AlBeScC$_{2}$ (P2/m) by r2SCAN meta-GGA -> ρ$_{calc}$ 3.36 g cm⁻³, formation energy with respect to competing phases 31 meV/atom, atomisation energy per atom 5.84 eV per atom
Cu$_{3}$Rb$_{3}$As$_{2}$ (R$\bar{3}$m) by r2SCAN+rVV10 -> ρ$_{calc}$ 4.70 g cm⁻³, formation energy with respect to competing phases 0 meV/atom, atomisation energy per atom 2.98 eV per atom
RuLu$_{2}$Li (Fm$\bar{3}$m) by r2SCAN+rVV10 -> ρ$_{calc}$ 9.97 g cm⁻³, formation energy with respect to competing phases 6 meV/atom, atomisation energy per atom 4.69 eV per atom, DOS at the Fermi level 0.60 per eV per atom
Ni$_{2}$ScSi$_{2}$ (I4/mmm) by r2SCAN meta-GGA -> ρ$_{calc}$ 5.29 g cm⁻³, formation energy with respect to competing phases -36 meV/atom, atomisation energy per atom 5.34 eV per atom, DOS at the Fermi level 0.68 per eV per atom
CrSiO₅ (#36) by r2SCAN+rVV10 -> ρ$_{calc}$ 2.68 g cm⁻³, formation energy with respect to competing phases 51 meV/atom, atomisation energy per atom 5.49 eV per atom
ZrPbCsF$_{7}$ (Cmcm) by r2SCAN meta-GGA -> ρ$_{calc}$ 4.92 g cm⁻³, formation energy with respect to competing phases 14 meV/atom, atomisation energy per atom 4.98 eV per atom
Sr2CoMnO6 (Fm-3m) by r2SCAN+U -> ρ$_{calc}$ 5.63 g cm⁻³, formation energy with respect to competing phases 62 meV/atom, DOS at the Fermi level 0.41 per eV per atom
Ga$_{2}$Zr (Cmmm) by r2SCAN meta-GGA -> ρ$_{calc}$ 7.21 g cm⁻³, formation energy with respect to competing phases 26 meV/atom, atomisation energy per atom 4.41 eV per atom, DOS at the Fermi level 0.31 per eV per atom
La2CuFeO6 (R-3) by r2SCAN+U -> ρ$_{calc}$ 6.94 g cm⁻³, formation energy with respect to competing phases -3 meV/atom
Ba$_{3}$ClF$_{5}$ (R3m) by r2SCAN meta-GGA -> ρ$_{calc}$ 4.79 g cm⁻³, formation energy with respect to competing phases 80 meV/atom, atomisation energy per atom 5.21 eV per atom
Li$_{2}$GeMoO$_{6}$ (R3) by r2SCAN+rVV10 -> ρ$_{calc}$ 4.60 g cm⁻³, formation energy with respect to competing phases 93 meV/atom, atomisation energy per atom 5.15 eV per atom
fcc scandium dihydride by r2SCAN meta-GGA -> ρ$_{calc}$ 2.89 g cm⁻³, atomisation energy per atom 3.65 eV per atom, DOS at the Fermi level 0.224 per eV per atom; vs expt.: density = 2.851 g/cm³ (CaF2 type, 298 K)
NbCoAs (Pnma) by r2SCAN meta-GGA -> ρ$_{calc}$ 9.01 g cm⁻³, formation energy with respect to competing phases 32 meV/atom, atomisation energy per atom 5.17 eV per atom, DOS at the Fermi level 0.40 per eV per atom
NbScMg$_{2}$O$_{6}$ (R3) by r2SCAN meta-GGA -> ρ$_{calc}$ 4.29 g cm⁻³, formation energy with respect to competing phases 20 meV/atom, atomisation energy per atom 6.28 eV per atom
SnY$_{2}$CaC (P4/mmm) by r2SCAN meta-GGA -> ρ$_{calc}$ 4.87 g cm⁻³, formation energy with respect to competing phases 19 meV/atom, atomisation energy per atom 4.93 eV per atom, DOS at the Fermi level 0.09 per eV per atom
chalcopyrite CuAlSe2 (I-42d) by r2SCAN+rVV10 -> ρ$_{calc}$ 4.83 g cm⁻³, formation energy with respect to competing phases -35 meV/atom, atomisation energy per atom 4.06 eV per atom; vs expt.: density = 4.7 g/cm³ (chalcopyrite)
rutile chromium dioxide (P4$_{2}$/mnm) by r2SCAN+U -> ρ$_{calc}$ 4.90 g cm⁻³, formation energy with respect to competing phases -38 meV/atom, DOS at the Fermi level 0.14 per eV per atom; vs expt.: density = 4.8 g/cm³ (powder)
W$_{2}$TiB$_{4}$ (P4$_{2}$/mmc) by r2SCAN meta-GGA -> ρ$_{calc}$ 11.42 g cm⁻³, formation energy with respect to competing phases 16 meV/atom, atomisation energy per atom 7.16 eV per atom, DOS at the Fermi level 0.28 per eV per atom
Sc2CCl2 (R-3m) by optB86b-vdW -> ρ$_{calc}$ 3.21 g cm⁻³, formation energy with respect to competing phases -44 meV/atom
Na4BaO3 (R3) by r2SCAN meta-GGA -> ρ$_{calc}$ 3.72 g cm⁻³, atomisation energy per atom 3.51 eV per atom
antifluorite Na2S (Fm-3m) by r2SCAN meta-GGA -> ρ$_{calc}$ 1.88 g cm⁻³, formation energy with respect to competing phases -602 meV/atom, atomisation energy per atom 2.98 eV per atom; vs expt.: density = 1.856 g/cm³ (cubic, 287 K), cohesive energy = 207.4 kcal/mol, or 2.998 eV per atom (antifluorite)
LaOI (lanthanum oxyiodide) (P4/nmm) by r2SCAN+D4 -> ρ$_{calc}$ 5.83 g cm⁻³, formation energy with respect to competing phases -180 meV/atom
Sn$_{8}$Zr$_{3}$O$_{22}$ (P2$_{1}$) by r2SCAN meta-GGA -> ρ$_{calc}$ 6.57 g cm⁻³, formation energy with respect to competing phases 36 meV/atom, atomisation energy per atom 5.54 eV per atom
BiPtBa$_{2}$ (Fm$\bar{3}$m) by r2SCAN meta-GGA -> ρ$_{calc}$ 8.24 g cm⁻³, formation energy with respect to competing phases 315 meV/atom, atomisation energy per atom 3.75 eV per atom, DOS at the Fermi level 0.83 per eV per atom
WB (tungsten monoboride) (I4$_{1}$/amd) by r2SCAN meta-GGA -> ρ$_{calc}$ 11.08 g cm⁻³, formation energy with respect to competing phases 1207 meV/atom, DOS at the Fermi level 0.47 per eV per atom; vs expt.: WB (δ, tetragonal, I41/amd): density = 15.74 g/cm³
AlCr$_{3}$B$_{4}$ (Pmmm) by r2SCAN meta-GGA -> ρ$_{calc}$ 5.38 g cm⁻³, atomisation energy per atom 5.23 eV per atom, DOS at the Fermi level 0.203 per eV per atom
SrAlO$_{4}$B (Pccn) by r2SCAN meta-GGA -> ρ$_{calc}$ 3.42 g cm⁻³, formation energy with respect to competing phases 69 meV/atom, atomisation energy per atom 6.34 eV per atom
Sn$_{2}$Ir$_{3}$Th$_{3}$Ge (Amm2) by GGA-PBEsol -> ρ$_{calc}$ 13.63 g cm⁻³, DOS at the Fermi level 0.21 per eV per atom
TiHf$_{2}$HgS$_{6}$ (R$\bar{3}$) by r2SCAN+rVV10 -> ρ$_{calc}$ 4.73 g cm⁻³, formation energy with respect to competing phases 103 meV/atom, atomisation energy per atom 5.19 eV per atom
NiTbBN (P4/nmm) by r2SCAN meta-GGA -> ρ$_{calc}$ 8.79 g cm⁻³, formation energy with respect to competing phases -19 meV/atom, DOS at the Fermi level 0.35 per eV per atom
Ni$_{3}$NaO$_{6}$ (Cmcm) by r2SCAN+U -> ρ$_{calc}$ 4.25 g cm⁻³, formation energy with respect to competing phases 14 meV/atom
Pd$_{3}$Ba (Pm$\bar{3}$m) by GGA-PBE -> ρ$_{calc}$ 9.27 g cm⁻³, formation energy with respect to competing phases 226 meV/atom, atomisation energy per atom 3.51 eV per atom, DOS at the Fermi level 0.59 per eV per atom